First-principles data

HfB2 [P6/mmm], AlB2-type structure, in shear on (10-10) along [-12-10], other stresses relaxed; PBEsol; τ_true(γ = 21%) 45.0 GPa; τ_true(γ = 21.9%) 45.2 GPa; τ_true(γ = 22.8%) 45.2 GPa; τ_true(γ = 23.6%) 44.5 GPa; τ_true(γ = 24.5%) 43.4 GPa